Co<sub>2</sub>RhIrSe<sub>8</sub> in P2/m, monoclinic was studied in r2SCAN meta-GGA, where its nearest neighbours (Co–Se) equals 2.45 Å, its nearest neighbours (Se–Se) equals 2.47 Å, its nearest neighbours (Ir–Se) equals 2.50 Å and its nearest neighbours (Rh–Se) equals 2.50 Å.
BaCoIn<sub>4</sub> in Pmma, orthorhombic was studied in r2SCAN meta-GGA, where its nearest neighbours (Co–In) equals 2.54 Å and its nearest neighbours (Ba–Co) equals 3.50 Å.
Tl₂ThI₄Br₂ in C2/m, no. 12 was studied in r2SCAN+rVV10, where its nearest neighbours (Th–Br) equals 2.81 Å, its nearest neighbours (Th–I) equals 3.07 Å and its nearest neighbours (Tl–Br) equals 3.39 Å.
Within r2SCAN+rVV10, C<sub>19</sub>H<sub>13</sub>ClF<sub>2</sub>N<sub>2</sub>O<sub>2</sub> in P-1, triclinic is found to have a nearest neighbours (H–N) of 1.03 Å, a nearest neighbours (C–H) of 1.08 Å, a nearest neighbours (C–O) of 1.23 Å, a nearest neighbours (C–N) of 1.32 Å, a nearest neighbours (C–F) of 1.34 Å and a nearest neighbours (C–C) of 1.38 Å.
Within r2SCAN meta-GGA, NbV<sub>2</sub>Mo in P4/mmm, tetragonal is found to have a nearest neighbours (V–Mo) of 2.65 Å and a nearest neighbours (Nb–V) of 2.74 Å.
Within r2SCAN meta-GGA, Mg<sub>2</sub>PtSi<sub>2</sub> in C2/m, monoclinic is found to have a nearest neighbours (Si–Si) of 2.36 Å, a nearest neighbours (Pt–Si) of 2.41 Å, a nearest neighbours (Mg–Si) of 2.72 Å and a nearest neighbours (Mg–Pt) of 2.75 Å.
RbHgZnF<sub>6</sub> in C2/m, monoclinic was studied in r2SCAN meta-GGA, where its nearest neighbours (Zn–F) equals 1.91 Å, its nearest neighbours (Hg–F) equals 2.15 Å and its nearest neighbours (Rb–F) equals 3.09 Å.
Within r2SCAN meta-GGA, Pd<sub>8</sub>Bi<sub>3</sub>Te in Cm, monoclinic is found to have a nearest neighbours (Pd–Te) of 2.58 Å, a nearest neighbours (Pd–Bi) of 2.75 Å and a nearest neighbours (Pd–Pd) of 2.77 Å.
Ho<sub>4</sub>Ni<sub>10</sub>Ga<sub>21</sub> in C2/m, monoclinic was studied in r2SCAN meta-GGA, where its nearest neighbours (Ni–Ga) equals 2.34 Å and its nearest neighbours (Ho–Ga) equals 2.85 Å.
LiAgPdBr<sub>6</sub> in P-31c, trigonal was studied in r2SCAN+rVV10, where its nearest neighbours (Pd–Br) equals 2.50 Å, its nearest neighbours (Li–Br) equals 2.66 Å and its nearest neighbours (Ag–Br) equals 2.79 Å.
Li<sub>3</sub>Mg<sub>5</sub>PbSb<sub>3</sub> in R3m, rhombohedral was studied in r2SCAN+rVV10, where its nearest neighbours (Li–Sb) equals 2.83 Å, its nearest neighbours (Mg–Sb) equals 2.87 Å and its nearest neighbours (Mg–Pb) equals 2.88 Å.
Within r2SCAN meta-GGA, InTa<sub>5</sub>S<sub>8</sub> in C2/m, monoclinic is found to have a nearest neighbours (Ta–S) of 2.44 Å and a nearest neighbours (In–S) of 3.13 Å.
Rb<sub>3</sub>GeSe<sub>3</sub> in C2/m, monoclinic was studied in r2SCAN+rVV10, where its nearest neighbours (Ge–Se) equals 2.37 Å and its nearest neighbours (Rb–Se) equals 3.38 Å.
Fe<sub>5</sub>Si in C2/m, monoclinic was studied in r2SCAN meta-GGA, where its nearest neighbours (Fe–Fe) equals 2.43 Å and its nearest neighbours (Fe–Si) equals 2.47 Å.
Within r2SCAN meta-GGA, KPbGaF<sub>6</sub> in P312, trigonal is found to have a nearest neighbours (Ga–F) of 1.91 Å, a nearest neighbours (Pb–F) of 2.44 Å and a nearest neighbours (K–F) of 2.70 Å.
Within r2SCAN+rVV10, C7H6ClNO in P21/c is found to have a nearest neighbours (H–O) of 0.99 Å, a nearest neighbours (C–H) of 1.08 Å, a nearest neighbours (C–N) of 1.28 Å, a nearest neighbours (C–C) of 1.38 Å and a nearest neighbours (C–Cl) of 1.74 Å.
La<sub>3</sub>O<sub>3</sub>Cl in R-3, rhombohedral was studied in r2SCAN meta-GGA, where its nearest neighbours (La–O) equals 2.38 Å and its nearest neighbours (La–Cl) equals 3.16 Å.
NiOBr in P4/nmm was studied in r2SCAN+U+rVV10, where its nearest neighbours (Ni–O) equals 2.04 Å and its nearest neighbours (Ni–Br) equals 2.64 Å.
Mo6Fe7 in R-3m was studied in r2SCAN meta-GGA, where its nearest neighbours (Fe–Fe) equals 2.38 Å, its nearest neighbours (Mo–Mo) equals 2.41 Å and its nearest neighbours (Mo–Fe) equals 2.66 Å.
Y<sub>6</sub>Ag<sub>5</sub>Sn in Immm, orthorhombic was studied in r2SCAN meta-GGA, where its nearest neighbours (Y–Ag) equals 3.09 Å and its nearest neighbours (Y–Sn) equals 3.19 Å.
C<sub>8</sub>H<sub>5</sub>Cl<sub>2</sub>NO<sub>2</sub>S<sub>4</sub> in P-1, triclinic was studied in r2SCAN+rVV10, where its nearest neighbours (C–H) equals 1.09 Å, its nearest neighbours (C–O) equals 1.22 Å, its nearest neighbours (C–C) equals 1.36 Å, its nearest neighbours (C–N) equals 1.40 Å, its nearest neighbours (C–Cl) equals 1.70 Å and its nearest neighbours (C–S) equals 1.72 Å.
LuMn<sub>6</sub>Sn<sub>6</sub> in P6/mmm, hexagonal was studied in r2SCAN meta-GGA, where its nearest neighbours (Mn–Sn) equals 2.76 Å and its nearest neighbours (Lu–Sn) equals 3.05 Å.
trinickel disulfide in P-42<sub>1</sub>m, tetragonal was studied in r2SCAN meta-GGA, where its nearest neighbours (Ni–S) equals 2.19 Å.
Cu2PtGa in P4/mmm was studied in r2SCAN meta-GGA, where its nearest neighbours (Cu–Cu) equals 2.62 Å and its nearest neighbours (Pt–Ga) equals 2.62 Å.
Fe<sub>15</sub>Ir in Pm-3m, cubic was studied in r2SCAN meta-GGA, where its nearest neighbours (Fe–Fe) equals 2.46 Å and its nearest neighbours (Fe–Ir) equals 2.53 Å.
Ba<sub>3</sub>Ag<sub>4</sub>In<sub>4</sub> in Immm, orthorhombic was studied in r2SCAN meta-GGA, where its nearest neighbours (Ag–In) equals 2.82 Å and its nearest neighbours (Ba–Ag) equals 3.60 Å.
C<sub>10</sub>H<sub>5</sub>F<sub>4</sub>MnO<sub>2</sub> in P-1, triclinic was studied in r2SCAN+rVV10, where its nearest neighbours (H–C) equals 1.08 Å, its nearest neighbours (C–O) equals 1.15 Å, its nearest neighbours (C–C) equals 1.31 Å, its nearest neighbours (C–F) equals 1.33 Å and its nearest neighbours (Mn–C) equals 1.77 Å.
Within r2SCAN+rVV10, C<sub>15</sub>H<sub>10</sub>ClNO<sub>4</sub>S in P-1, triclinic is found to have a nearest neighbours (C–Cl) of 1.73 Å.
Y<sub>3</sub>RuAl<sub>3</sub>Ge<sub>2</sub> in P-62m, hexagonal was studied in r2SCAN meta-GGA, where its nearest neighbours (Ru–Al) equals 2.64 Å, its nearest neighbours (Al–Ge) equals 2.78 Å and its nearest neighbours (Y–Ru) equals 2.91 Å.
Cs<sub>2</sub>TaBr<sub>4</sub>F<sub>2</sub> in C2/m, monoclinic was studied in r2SCAN+rVV10, where its nearest neighbours (Ta–F) equals 1.91 Å, its nearest neighbours (Ta–Br) equals 2.60 Å and its nearest neighbours (Cs–F) equals 3.25 Å.
Pt<sub>2</sub>RhO<sub>6</sub> in C2/m, monoclinic was studied in r2SCAN+rVV10, where its nearest neighbours (Pt–O) equals 2.00 Å and its nearest neighbours (Rh–O) equals 2.00 Å.
CeFe₂GeO₆ in C2/m, no. 12 was studied in r2SCAN+U, where its nearest neighbours (Ge–O) equals 1.87 Å, its nearest neighbours (Fe–O) equals 1.94 Å and its nearest neighbours (Ce–O) equals 2.22 Å.